Relaxed structures from a DFT study of Cr on Si's site at the Si core of the basal 90° Shockley partial in SiC (P63mc)

They can include metastable forms and reference structures, such as a clean host or a free molecule. Learned potentials proposed many of the starting structures, and made any amorphous part.

The defect in the dipole's cell (C448CrSi447, charge +1, net moment 3 μB), relaxed in r2SCAN:
896
Lattice="19.5304 -20.1947 -1.4829 17.7455 20.1947 1.5496 0 0 12.3107" pbc="T T T"
C 7.011 -2.978 -0.084
Si 5.332 -2.253 -0.101
C 19.097 -17.97 -0.025
Si 20.898 -17.346 -0.029
C 20.981 -15.452 -0.006
C 15.686 -15.423 -0.001
Si 17.462 -14.8 0
Si 22.775 -14.828 -0.001
C 17.498 -12.907 0.018
C 22.813 -12.922 0.023
Si 15.735 -12.276 0.02
Si 21.041 -12.287 0.023
Si 26.388 -12.318 0.045
C 10.429 -10.414 0.026
C 15.735 -10.397 0.036
C 21.052 -10.391 0.04
Si 13.963 -9.778 0.036
Si 19.272 -9.76 0.041
Si 24.619 -9.751 0.047
C 8.648 -7.949 0.006
Si 10.421 -7.354 0.039
C 31.81 -5.319 0.028
Si 6.934 -4.851 -0.032
Si 28.187 -4.592 0.045
C 33.725 -2.809 0.003
C 28.182 -2.593 0.032
Si 31.957 -2.151 -0.007
C 26.399 -10.399 0.05
C 13.942 -7.9 0.052
C 19.252 -7.863 0.058
C 24.617 -7.831 0.059
C 29.973 -7.828 0.051
Si 15.697 -7.258 0.06
Si 21.023 -7.232 0.062
Si 26.401 -7.185 0.061
C 10.413 -5.506 0.062
C 15.646 -5.374 0.082
C 20.973 -5.338 0.079
C 26.388 -5.255 0.072
Si 12.14 -4.818 0.084
Si 17.394 -4.728 0.085
Si 22.741 -4.695 0.083
C 12.085 -2.933 0.13
C 17.281 -2.835 0.105
C 22.632 -2.797 0.106
Si 15.483 -2.219 0.119
Si 20.799 -2.189 0.104
Si 26.259 -2.104 0.101
C 15.26 -0.334 0.146
C 20.594 -0.303 0.122
Si 18.777 0.324 0.118
Si 24.063 0.398 0.131
Si 10.321 -2.407 0.156
C 25.964 -0.208 0.183
Si 13.43 0.278 0.194
C 9.898 -0.573 0.452
C 8.309 -0.558 1.101
C 4.435 -2.874 1.45
Si 7.89 -2.39 1.442
C 2.927 -0.318 1.418
Si 4.757 0.293 1.369
C 4.936 2.183 1.433
Si 6.777 2.767 1.439
Si 18.246 -17.331 1.519
C 23.655 -15.472 1.534
C 18.327 -15.44 1.536
Si 14.834 -14.774 1.541
Si 20.11 -14.812 1.537
Si 7.767 -7.348 1.538
C 7.779 -5.493 1.522
C 31.018 -2.783 1.549
Si 2.711 -2.213 1.455
Si 34.666 -2.186 1.536
C 29.727 -0.274 1.537
C 34.868 -0.291 1.504
Si 36.678 0.334 1.51
Si 31.455 0.395 1.484
C 31.585 2.277 1.531
Si 33.361 2.887 1.532
Si 28.169 3.025 1.541
C 6.819 4.675 1.495
Si 10.43 10.433 1.543
C 15.799 12.31 1.532
C 21.1 12.285 1.535
Si 17.584 12.932 1.529
Si 22.871 12.889 1.536
Si 12.242 12.97 1.528
C 17.642 14.825 1.509
C 22.908 14.765 1.513
Si 14.097 15.485 1.508
Si 19.434 15.453 1.504
C 19.551 17.35 1.474
Si 17.807 17.996 1.477
C 14.855 -12.894 1.557
C 20.15 -12.913 1.558
C 25.487 -12.947 1.577
Si 13.091 -12.268 1.558
Si 18.383 -12.282 1.56
Si 23.712 -12.297 1.567
C 13.088 -10.404 1.572
C 18.388 -10.393 1.577
C 23.725 -10.39 1.582
Si 11.313 -9.803 1.568
Si 16.613 -9.764 1.578
Si 21.943 -9.756 1.582
Si 27.291 -9.753 1.593
C 11.302 -7.943 1.578
C 16.589 -7.874 1.596
C 21.93 -7.849 1.598
C 27.297 -7.822 1.597
Si 13.054 -7.296 1.593
Si 18.353 -7.243 1.6
Si 23.709 -7.212 1.601
Si 29.082 -7.181 1.591
C 13.02 -5.423 1.618
C 18.298 -5.355 1.619
C 23.673 -5.307 1.616
C 29.098 -5.244 1.583
Si 9.543 -4.916 1.602
Si 14.753 -4.752 1.626
Si 20.056 -4.715 1.621
Si 30.936 -4.678 1.572
Si 25.453 -4.648 1.619
C 19.94 -2.821 1.639
C 25.377 -2.734 1.642
Si 18.129 -2.202 1.644
Si 23.508 -2.162 1.644
Si 29.241 -2.096 1.571
C 10.511 2.085 1.648
C 15.943 2.202 1.644
C 21.262 2.231 1.629
C 26.426 2.411 1.63
Si 12.305 2.768 1.645
Si 17.704 2.838 1.631
Si 22.993 2.885 1.63
C 12.238 4.671 1.602
C 17.617 4.726 1.604
C 22.927 4.763 1.6
C 28.178 4.872 1.562
Si 8.626 5.285 1.561
Si 14.021 5.331 1.6
Si 19.38 5.367 1.599
Si 24.667 5.436 1.591
Si 29.947 5.454 1.553
C 8.636 7.218 1.554
C 13.992 7.239 1.576
C 19.341 7.259 1.579
C 24.646 7.302 1.575
C 29.953 7.321 1.568
Si 12.204 7.862 1.568
Si 17.558 7.88 1.575
Si 22.87 7.898 1.576
Si 28.181 7.925 1.569
C 12.207 9.776 1.551
C 17.551 9.771 1.556
C 22.857 9.768 1.561
Si 15.776 10.407 1.551
Si 21.089 10.399 1.555
Si 26.398 10.384 1.566
C 9.558 -3.086 1.666
C 14.654 -2.859 1.656
Si 12.869 -2.26 1.678
C 17.929 -0.317 1.657
C 23.291 -0.275 1.676
Si 16.11 0.309 1.674
Si 21.445 0.344 1.655
C 12.58 -0.377 1.76
Si 26.657 0.585 1.759
Si 10.706 0.186 1.891
Si 7.491 0.207 2.749
C 5.617 -0.359 2.879
Si 28.962 0.563 2.914
Si 6.934 -4.851 3.046
C 7.01 -2.978 2.994
Si 5.332 -2.253 2.977
C 32.263 -0.268 3.03
Si 2.07 0.321 2.966
C 7.684 2.105 2.969
C 2.237 2.213 2.988
Si 4.054 2.825 2.98
Si 5.929 5.33 3.035
C 14.974 14.841 3.05
C 20.288 14.809 3.047
Si 22.069 15.424 3.043
Si 16.778 15.465 3.045
C 16.891 17.364 3.022
C 19.101 -17.97 3.055
Si 20.9 -17.345 3.051
C 20.982 -15.451 3.072
C 15.688 -15.424 3.075
Si 17.463 -14.8 3.078
Si 22.775 -14.828 3.077
C 17.498 -12.907 3.095
C 22.814 -12.922 3.101
Si 15.736 -12.274 3.098
Si 21.041 -12.287 3.1
Si 26.388 -12.318 3.123
C 10.429 -10.412 3.105
C 15.736 -10.395 3.114
C 21.052 -10.391 3.117
C 26.399 -10.399 3.128
Si 13.963 -9.776 3.114
Si 19.272 -9.76 3.119
Si 24.619 -9.751 3.125
C 8.648 -7.949 3.084
C 13.942 -7.899 3.13
C 19.252 -7.863 3.136
C 24.617 -7.832 3.137
C 29.974 -7.83 3.131
Si 10.421 -7.354 3.116
Si 15.697 -7.258 3.138
Si 21.024 -7.232 3.139
Si 26.4 -7.185 3.139
C 10.413 -5.506 3.14
C 26.387 -5.26 3.149
C 31.816 -5.325 3.115
Si 28.186 -4.596 3.124
C 33.741 -2.816 3.085
C 28.184 -2.629 3.104
Si 31.981 -2.157 3.077
Si 34.052 0.349 3.053
C 34.206 2.24 3.067
C 28.998 2.395 3.08
Si 9.545 2.691 3.139
Si 30.775 2.951 3.073
C 9.528 4.625 3.118
C 14.937 4.709 3.144
C 20.279 4.738 3.141
C 25.548 4.84 3.134
C 30.808 4.817 3.089
Si 11.32 5.295 3.131
Si 16.71 5.354 3.139
Si 22.031 5.386 3.136
Si 27.302 5.477 3.103
C 11.311 7.219 3.109
C 16.672 7.252 3.117
C 21.997 7.27 3.117
C 27.295 7.333 3.107
Si 9.531 7.862 3.094
Si 14.885 7.872 3.112
Si 20.22 7.886 3.114
Si 25.52 7.919 3.113
C 9.537 9.786 3.083
C 14.882 9.772 3.093
C 20.208 9.769 3.097
C 25.511 9.777 3.106
Si 13.105 10.414 3.087
Si 18.438 10.405 3.092
Si 23.737 10.39 3.098
C 13.126 12.327 3.071
C 18.457 12.3 3.072
C 23.739 12.262 3.08
Si 14.92 12.943 3.068
Si 20.234 12.92 3.07
C 15.646 -5.374 3.16
C 20.973 -5.338 3.156
Si 12.14 -4.818 3.161
Si 17.394 -4.728 3.162
Si 22.742 -4.694 3.159
C 12.085 -2.933 3.208
C 17.281 -2.835 3.182
C 22.634 -2.796 3.176
Si 10.321 -2.407 3.234
Si 15.483 -2.219 3.196
Si 20.802 -2.189 3.177
Si 26.268 -2.087 3.187
C 15.26 -0.334 3.222
C 20.602 -0.304 3.187
Si 18.781 0.324 3.189
Si 24.103 0.388 3.233
C 13.248 2.17 3.196
C 18.613 2.215 3.171
C 23.878 2.266 3.173
Si 15.021 2.818 3.178
Si 20.361 2.854 3.165
Si 25.571 2.987 3.172
C 25.972 -0.203 3.31
Si 13.43 0.278 3.271
C 9.898 -0.573 3.53
C 8.309 -0.558 4.179
Si 4.756 0.293 4.447
C 4.435 -2.874 4.528
Si 7.89 -2.39 4.52
Si 2.71 -2.213 4.534
C 2.925 -0.317 4.497
C 29.62 -0.199 4.476
Si 31.431 0.388 4.549
C 4.935 2.183 4.511
Si 6.777 2.767 4.517
C 18 19.892 4.532
Si 18.244 -17.332 4.597
C 23.655 -15.472 4.612
C 18.326 -15.441 4.613
Si 14.834 -14.773 4.617
Si 20.109 -14.812 4.615
C 14.856 -12.892 4.634
C 20.15 -12.913 4.635
Si 13.092 -12.268 4.636
Si 18.382 -12.282 4.638
Si 23.711 -12.297 4.645
C 13.088 -10.403 4.65
Si 11.313 -9.803 4.647
Si 7.767 -7.347 4.616
C 7.779 -5.493 4.599
Si 30.928 -4.668 4.649
C 31.002 -2.763 4.624
Si 34.673 -2.187 4.619
Si 29.215 -2.067 4.611
C 34.885 -0.293 4.595
Si 36.686 0.334 4.595
C 31.586 2.275 4.602
Si 33.364 2.885 4.608
Si 28.165 3.035 4.635
C 6.819 4.675 4.572
C 28.178 4.876 4.632
Si 8.626 5.285 4.638
Si 29.948 5.458 4.632
C 8.636 7.217 4.632
C 29.953 7.324 4.645
Si 12.205 7.862 4.646
Si 28.18 7.928 4.647
C 12.207 9.776 4.629
C 17.551 9.771 4.634
C 22.856 9.77 4.639
Si 10.43 10.433 4.622
Si 15.776 10.407 4.629
Si 21.088 10.4 4.633
Si 26.397 10.385 4.644
C 15.799 12.309 4.61
C 21.099 12.285 4.613
Si 17.584 12.932 4.607
Si 22.871 12.89 4.613
Si 12.244 12.967 4.611
C 17.643 14.825 4.587
C 22.908 14.766 4.59
Si 14.103 15.48 4.589
Si 19.434 15.453 4.581
C 19.552 17.35 4.551
Si 17.808 17.995 4.556
C 25.487 -12.947 4.655
C 18.388 -10.393 4.654
C 23.725 -10.391 4.66
Si 16.613 -9.764 4.656
Si 21.942 -9.756 4.66
Si 27.291 -9.753 4.67
C 11.302 -7.943 4.656
C 16.589 -7.874 4.674
C 21.929 -7.85 4.675
C 27.297 -7.822 4.675
Si 13.054 -7.296 4.671
Si 18.353 -7.243 4.678
Si 23.708 -7.212 4.678
Si 29.082 -7.181 4.67
C 13.021 -5.423 4.696
C 18.298 -5.354 4.696
C 23.669 -5.309 4.692
C 29.096 -5.245 4.661
Si 9.543 -4.916 4.68
Si 14.754 -4.752 4.703
Si 20.056 -4.715 4.698
Si 25.449 -4.649 4.693
C 9.558 -3.086 4.744
C 14.654 -2.859 4.733
C 19.941 -2.82 4.713
C 25.365 -2.741 4.713
Si 18.129 -2.202 4.72
Si 23.499 -2.16 4.717
C 17.931 -0.316 4.729
C 23.256 -0.277 4.745
Si 16.111 0.309 4.749
Si 21.436 0.342 4.726
C 10.511 2.085 4.725
C 15.942 2.202 4.72
C 21.255 2.23 4.706
C 26.431 2.397 4.71
Si 12.305 2.768 4.722
Si 17.703 2.838 4.707
Si 22.986 2.883 4.707
C 12.238 4.671 4.679
C 17.617 4.726 4.681
C 22.923 4.764 4.678
Si 14.021 5.33 4.677
Si 19.38 5.367 4.676
Si 24.661 5.442 4.669
C 13.993 7.238 4.654
C 19.341 7.259 4.656
C 24.642 7.307 4.654
Si 17.559 7.88 4.653
Si 22.868 7.9 4.653
Si 12.869 -2.26 4.756
C 12.581 -0.377 4.838
Si 10.706 0.186 4.968
Si 26.649 0.56 4.953
Si 7.492 0.207 5.827
C 5.618 -0.359 5.957
Si 2.069 0.321 6.048
Si 28.827 0.563 5.955
C 7.684 2.105 6.046
C 19.095 -17.97 6.135
Si 20.897 -17.346 6.129
Si 6.934 -4.851 6.124
C 7.011 -2.978 6.072
Si 5.332 -2.253 6.054
C 32.236 -0.266 6.098
Si 34.036 0.35 6.126
C 2.237 2.213 6.068
C 34.202 2.239 6.145
C 29.011 2.407 6.146
Si 4.053 2.825 6.059
Si 30.77 2.951 6.147
Si 5.929 5.33 6.113
C 18.456 12.301 6.15
Si 14.921 12.942 6.148
Si 20.233 12.92 6.148
C 14.976 14.839 6.131
C 20.288 14.809 6.125
Si 22.069 15.424 6.121
Si 16.779 15.464 6.124
C 16.895 17.362 6.102
C 20.98 -15.452 6.15
C 15.686 -15.424 6.153
Si 17.461 -14.801 6.155
Si 22.774 -14.828 6.155
C 17.498 -12.908 6.173
C 22.813 -12.922 6.179
Si 15.736 -12.274 6.176
Si 21.04 -12.288 6.178
Si 26.388 -12.318 6.201
C 10.428 -10.414 6.183
C 15.736 -10.396 6.192
C 21.052 -10.391 6.195
C 26.399 -10.399 6.206
Si 13.963 -9.777 6.193
Si 19.272 -9.76 6.197
Si 24.619 -9.752 6.202
C 8.648 -7.949 6.162
C 13.942 -7.899 6.208
C 19.251 -7.863 6.214
C 24.615 -7.832 6.215
C 29.974 -7.83 6.209
Si 10.421 -7.354 6.194
Si 15.697 -7.258 6.216
Si 21.022 -7.232 6.217
Si 26.399 -7.184 6.216
C 10.413 -5.506 6.218
C 15.647 -5.374 6.238
C 20.971 -5.338 6.233
C 26.383 -5.26 6.225
C 31.812 -5.32 6.191
Si 12.14 -4.818 6.239
Si 17.394 -4.727 6.239
Si 22.739 -4.696 6.235
Si 28.179 -4.586 6.195
C 33.733 -2.813 6.161
C 28.167 -2.607 6.168
Si 31.968 -2.155 6.154
C 18.608 2.215 6.248
C 23.864 2.262 6.249
Si 9.545 2.691 6.216
Si 20.356 2.854 6.241
Si 25.561 2.985 6.237
C 9.528 4.625 6.195
C 14.938 4.709 6.222
C 20.277 4.739 6.218
C 25.543 4.841 6.208
C 30.812 4.821 6.164
Si 11.321 5.295 6.209
Si 16.71 5.353 6.216
Si 22.029 5.387 6.213
Si 27.298 5.477 6.178
C 11.311 7.218 6.187
C 16.673 7.252 6.195
C 21.996 7.27 6.195
C 27.294 7.333 6.184
Si 9.531 7.862 6.172
Si 14.885 7.871 6.19
Si 20.219 7.886 6.192
Si 25.519 7.92 6.19
C 9.537 9.786 6.161
C 14.883 9.771 6.171
C 20.207 9.769 6.175
C 25.511 9.777 6.184
Si 13.106 10.413 6.166
Si 18.437 10.405 6.17
Si 23.737 10.39 6.176
C 13.127 12.325 6.152
C 23.739 12.262 6.157
C 12.085 -2.933 6.285
C 17.283 -2.834 6.259
C 22.627 -2.798 6.252
Si 10.321 -2.407 6.311
Si 15.484 -2.219 6.273
Si 20.797 -2.188 6.253
Si 26.226 -2.083 6.263
C 15.262 -0.333 6.299
C 20.588 -0.303 6.261
Si 13.431 0.279 6.349
Si 18.775 0.324 6.265
Si 24.042 0.372 6.311
C 13.248 2.17 6.273
Si 15.022 2.818 6.255
C 25.824 -0.229 6.402
C 9.898 -0.574 6.607
C 8.31 -0.558 7.256
C 29.618 -0.202 7.496
Si 4.757 0.293 7.525
C 4.435 -2.874 7.606
Si 7.89 -2.39 7.598
Si 2.711 -2.213 7.612
C 2.928 -0.318 7.575
Si 31.4 0.387 7.618
C 4.936 2.183 7.589
Si 6.777 2.767 7.595
C 19.551 17.35 7.631
Si 17.808 17.996 7.636
C 17.999 19.892 7.618
Si 18.236 -17.333 7.676
C 23.654 -15.472 7.689
C 18.322 -15.442 7.692
Si 14.829 -14.776 7.694
Si 20.107 -14.813 7.693
C 14.855 -12.895 7.711
C 20.149 -12.914 7.713
C 25.487 -12.947 7.732
Si 13.09 -12.272 7.714
Si 18.381 -12.283 7.716
Si 23.711 -12.298 7.723
C 13.087 -10.406 7.728
C 18.388 -10.394 7.732
C 23.724 -10.391 7.737
Si 11.313 -9.804 7.724
Si 16.613 -9.764 7.734
Si 21.941 -9.757 7.737
Si 27.291 -9.752 7.748
C 11.303 -7.944 7.734
Si 7.767 -7.348 7.694
Si 13.055 -7.296 7.749
Si 29.079 -7.178 7.745
C 7.78 -5.493 7.677
C 29.091 -5.242 7.735
Si 30.922 -4.664 7.726
C 30.991 -2.762 7.7
Si 34.661 -2.185 7.697
Si 29.204 -2.058 7.671
C 34.855 -0.29 7.678
Si 36.671 0.334 7.676
C 31.582 2.274 7.675
Si 33.357 2.883 7.685
Si 28.162 3.035 7.693
C 6.819 4.675 7.65
C 28.176 4.876 7.706
Si 8.626 5.285 7.716
Si 24.661 5.441 7.744
Si 29.948 5.457 7.706
C 8.636 7.217 7.71
C 13.993 7.238 7.732
C 19.34 7.259 7.734
C 24.643 7.306 7.732
C 29.953 7.323 7.721
Si 12.205 7.861 7.724
Si 17.558 7.88 7.731
Si 22.868 7.9 7.731
Si 28.18 7.925 7.725
C 12.207 9.776 7.707
C 17.551 9.771 7.712
C 22.856 9.769 7.717
Si 10.43 10.433 7.7
Si 15.776 10.407 7.707
Si 21.088 10.4 7.711
Si 26.397 10.384 7.722
C 15.799 12.309 7.69
C 21.099 12.285 7.69
Si 17.584 12.932 7.686
Si 22.871 12.89 7.691
Si 12.243 12.97 7.688
C 17.643 14.825 7.667
C 22.908 14.765 7.668
Si 14.1 15.482 7.666
Si 19.434 15.453 7.66
C 16.589 -7.875 7.752
C 21.928 -7.852 7.753
C 27.295 -7.822 7.752
Si 18.353 -7.243 7.755
Si 23.705 -7.215 7.756
C 13.021 -5.423 7.774
C 18.298 -5.354 7.774
C 23.664 -5.313 7.77
Si 9.543 -4.916 7.758
Si 14.754 -4.751 7.781
Si 20.056 -4.714 7.776
Si 25.442 -4.657 7.77
C 9.558 -3.086 7.822
C 14.655 -2.859 7.811
C 19.941 -2.819 7.793
C 25.345 -2.756 7.793
Si 12.87 -2.26 7.833
Si 18.129 -2.201 7.799
Si 23.483 -2.162 7.796
C 17.93 -0.315 7.81
C 23.203 -0.282 7.828
Si 16.111 0.309 7.828
Si 21.408 0.341 7.809
C 10.512 2.085 7.803
C 15.942 2.202 7.798
C 21.247 2.231 7.785
C 26.423 2.4 7.768
Si 12.306 2.768 7.8
Si 17.702 2.838 7.785
Si 22.979 2.885 7.778
C 12.238 4.671 7.757
C 17.617 4.726 7.759
C 22.921 4.765 7.755
Si 14.022 5.33 7.755
Si 19.379 5.367 7.754
C 12.582 -0.377 7.915
Si 10.707 0.186 8.046
Si 26.609 0.552 7.955
Si 7.492 0.207 8.904
C 5.619 -0.36 9.035
Si 28.795 0.552 8.961
C 7.011 -2.978 9.15
Si 5.332 -2.253 9.132
Si 2.069 0.321 9.123
C 7.685 2.105 9.124
C 2.236 2.212 9.145
Si 4.053 2.825 9.136
C 19.095 -17.97 9.21
Si 20.897 -17.346 9.205
C 20.98 -15.452 9.228
C 15.68 -15.426 9.231
Si 17.457 -14.802 9.233
Si 22.774 -14.828 9.232
C 8.648 -7.95 9.239
Si 6.935 -4.851 9.201
C 33.719 -2.806 9.24
C 28.149 -2.619 9.234
Si 31.947 -2.147 9.234
C 32.171 -0.255 9.199
Si 34.001 0.353 9.216
C 34.189 2.24 9.226
C 28.999 2.389 9.204
Si 30.758 2.946 9.215
C 30.807 4.816 9.239
Si 5.929 5.33 9.191
Si 9.53 7.862 9.25
C 9.537 9.786 9.239
C 14.882 9.772 9.249
Si 13.105 10.414 9.244
Si 18.438 10.405 9.247
C 13.126 12.328 9.229
C 18.457 12.3 9.228
C 23.739 12.261 9.235
Si 14.919 12.944 9.226
Si 20.234 12.92 9.225
C 14.973 14.842 9.209
C 20.288 14.809 9.203
Si 22.07 15.424 9.199
Si 16.776 15.466 9.202
C 16.888 17.365 9.18
C 17.496 -12.909 9.251
C 22.813 -12.922 9.257
Si 15.734 -12.276 9.254
Si 21.04 -12.288 9.256
Si 26.388 -12.318 9.278
C 10.429 -10.415 9.26
C 15.735 -10.397 9.269
C 21.052 -10.392 9.273
C 26.398 -10.399 9.283
Si 13.963 -9.778 9.27
Si 19.272 -9.761 9.274
Si 24.618 -9.752 9.28
C 13.942 -7.9 9.286
C 19.251 -7.863 9.291
C 24.614 -7.834 9.292
C 29.972 -7.827 9.286
Si 10.421 -7.355 9.272
Si 15.697 -7.258 9.293
Si 21.022 -7.232 9.295
Si 26.397 -7.186 9.293
C 10.413 -5.506 9.295
C 15.647 -5.374 9.315
C 20.971 -5.338 9.312
C 26.379 -5.263 9.303
C 31.807 -5.315 9.269
Si 12.14 -4.818 9.317
Si 17.394 -4.727 9.318
Si 22.739 -4.696 9.315
Si 28.172 -4.589 9.267
C 17.283 -2.834 9.338
C 22.626 -2.799 9.338
Si 20.795 -2.187 9.336
Si 26.218 -2.102 9.326
Si 18.771 0.324 9.349
C 18.608 2.215 9.328
C 23.863 2.265 9.321
Si 9.545 2.691 9.294
Si 15.021 2.818 9.334
Si 20.355 2.855 9.321
Si 25.561 2.987 9.291
C 9.528 4.625 9.273
C 14.938 4.709 9.3
C 20.277 4.739 9.298
C 25.544 4.838 9.285
Si 11.321 5.294 9.287
Si 16.71 5.354 9.294
Si 22.029 5.388 9.291
Si 27.305 5.464 9.259
C 11.311 7.218 9.265
C 16.672 7.252 9.273
C 21.996 7.27 9.273
C 27.296 7.324 9.264
Si 14.885 7.872 9.268
Si 20.219 7.886 9.27
Si 25.521 7.916 9.269
C 20.207 9.769 9.252
C 25.512 9.775 9.262
Si 23.738 10.389 9.253
C 12.085 -2.933 9.363
Si 10.321 -2.407 9.389
Si 15.484 -2.218 9.351
C 15.262 -0.333 9.378
C 20.581 -0.302 9.351
C 25.792 -0.239 9.423
Si 13.431 0.279 9.427
Si 24.005 0.377 9.367
C 13.248 2.17 9.351
C 9.899 -0.573 9.685
C 8.31 -0.558 10.334
C 29.423 -0.19 10.573
Si 4.757 0.293 10.602
C 4.435 -2.875 10.683
Si 7.89 -2.39 10.675
Si 2.711 -2.213 10.688
Si 29.167 -2.058 10.742
C 2.927 -0.318 10.651
C 34.864 -0.291 10.743
Si 36.674 0.334 10.747
Si 31.309 0.417 10.725
C 4.936 2.183 10.666
Si 6.777 2.766 10.672
C 6.819 4.675 10.728
C 17.642 14.826 10.744
C 22.908 14.765 10.746
Si 14.094 15.487 10.744
Si 19.434 15.453 10.737
C 19.55 17.35 10.708
Si 17.807 17.996 10.712
C 17.999 19.892 10.691
Si 18.238 -17.333 10.751
C 23.655 -15.472 10.767
C 18.323 -15.442 10.768
Si 14.827 -14.779 10.774
Si 20.107 -14.813 10.77
C 14.854 -12.897 10.79
C 20.149 -12.914 10.791
C 25.487 -12.947 10.81
Si 13.09 -12.272 10.791
Si 18.382 -12.283 10.793
Si 23.711 -12.298 10.801
C 13.087 -10.406 10.804
C 18.388 -10.394 10.81
C 23.725 -10.391 10.815
Si 11.313 -9.804 10.802
Si 16.613 -9.765 10.811
Si 21.942 -9.756 10.815
Si 27.291 -9.752 10.825
C 11.303 -7.944 10.811
C 16.589 -7.875 10.829
C 21.929 -7.851 10.831
C 27.295 -7.821 10.83
Si 7.767 -7.348 10.772
Si 13.054 -7.296 10.826
Si 18.353 -7.243 10.833
Si 23.707 -7.214 10.834
Si 29.079 -7.177 10.823
C 7.78 -5.493 10.755
C 23.668 -5.31 10.85
C 29.088 -5.236 10.812
Si 9.543 -4.916 10.835
Si 30.916 -4.657 10.802
C 30.972 -2.745 10.779
Si 34.662 -2.185 10.771
C 31.557 2.284 10.76
C 26.429 2.38 10.833
Si 33.343 2.883 10.765
Si 28.188 2.978 10.786
C 12.238 4.671 10.835
C 17.617 4.726 10.838
C 22.923 4.765 10.833
C 28.178 4.842 10.788
Si 8.626 5.285 10.794
Si 14.021 5.33 10.833
Si 19.379 5.367 10.833
Si 24.664 5.438 10.822
Si 29.945 5.443 10.787
C 8.636 7.217 10.788
C 13.992 7.239 10.81
C 19.34 7.259 10.812
C 24.644 7.303 10.81
C 29.952 7.314 10.8
Si 12.204 7.862 10.802
Si 17.558 7.88 10.809
Si 22.869 7.899 10.809
Si 28.181 7.923 10.802
C 12.206 9.776 10.784
C 17.551 9.771 10.79
C 22.857 9.768 10.794
Si 10.43 10.434 10.777
Si 15.776 10.407 10.785
Si 21.089 10.399 10.788
Si 26.398 10.383 10.8
C 15.799 12.31 10.766
C 21.1 12.285 10.768
Si 17.584 12.932 10.763
Si 22.871 12.889 10.769
Si 12.241 12.973 10.765
C 13.021 -5.423 10.851
C 18.298 -5.354 10.853
Si 14.754 -4.751 10.859
Si 20.056 -4.714 10.855
Si 25.447 -4.655 10.851
C 9.558 -3.086 10.899
C 14.655 -2.859 10.889
C 19.941 -2.82 10.874
C 25.362 -2.746 10.879
Si 12.869 -2.26 10.911
Si 18.129 -2.201 10.879
Si 23.491 -2.162 10.879
C 17.929 -0.316 10.892
C 23.229 -0.277 10.916
Si 16.11 0.309 10.908
Si 21.418 0.341 10.893
Si 26.49 0.559 10.906
C 10.511 2.085 10.881
C 15.942 2.202 10.877
C 21.253 2.231 10.864
Si 12.305 2.768 10.878
Si 17.703 2.838 10.865
Si 22.984 2.888 10.855
C 12.581 -0.377 10.993
Si 10.707 0.186 11.124
Si 7.492 0.207 11.982
C 5.618 -0.36 12.112
C 32.201 -0.26 12.239
Si 2.069 0.321 12.199
C 7.685 2.105 12.202
C 2.237 2.213 12.221
Si 4.053 2.825 12.213
Cr 28.677 0.373 12.342
Si 34.019 0.352 12.271
C 34.192 2.239 12.298
C 28.987 2.368 12.329
Si 30.739 2.929 12.311
C 30.804 4.809 12.325
Si 5.929 5.33 12.268
Si 27.309 5.464 12.332
C 11.311 7.219 12.342
C 27.297 7.324 12.338
Si 9.53 7.862 12.327
Si 14.885 7.872 12.346
Si 20.219 7.886 12.348
Si 25.522 7.916 12.345
C 9.537 9.786 12.316
C 14.882 9.772 12.326
C 20.208 9.769 12.33
C 25.512 9.774 12.339
Si 13.105 10.414 12.32
Si 18.438 10.405 12.325
Si 23.738 10.389 12.331
C 13.126 12.327 12.304
C 18.457 12.3 12.305
C 23.74 12.26 12.313
Si 14.92 12.944 12.301
Si 20.234 12.92 12.303
C 14.973 14.843 12.283
C 20.288 14.809 12.281
Si 22.07 15.424 12.276
Si 16.776 15.466 12.279
C 16.888 17.365 12.255
C 13.248 2.17 12.429
C 18.612 2.215 12.407
C 23.877 2.27 12.398
Si 9.545 2.691 12.372
Si 15.021 2.818 12.411
Si 20.36 2.855 12.399
Si 25.576 2.982 12.393
C 9.528 4.625 12.351
C 14.937 4.709 12.377
C 20.279 4.738 12.375
C 25.552 4.832 12.358
Si 11.32 5.295 12.364
Si 16.71 5.354 12.372
Si 22.031 5.387 12.37
C 16.672 7.252 12.35
C 21.997 7.269 12.351
C 18 19.892 13.765
